DFT results

compound	case	functional	remark	result
substrate-free HfO2 film 6 cation layers thick, cut parallel to the (-111) plane of the monoclinic P21/c crystal	2×1 cell, bare, doped with 1 Si for Hf per 87 Å² cell, dopants in the outermost cation layer	PBEsol on r2SCAN+rVV10 geometries	not checked against measurements	energy to dissolve Si, consuming low cristobalite and producing monoclinic HfO2 0.979 eV per Si; change in vacuum-level discontinuity on dopant incorporation (surface near the dopants minus remote surface) 0.42 eV
free-standing (100) slab of polar orthorhombic (Pca21) Hf0.5Zr0.5O2 with 6 cation layers	polar axis c, Hf and Zr in alternate planes, 1×2 cell, bare, doped with 1 Si for Hf per 51 Å² cell, dopants in the middle layers	r2SCAN+rVV10	not checked against measurements; includes the doped film's leaving its phase	energy to dissolve Si, consuming low cristobalite and producing monoclinic HfO2 0.134 eV per Si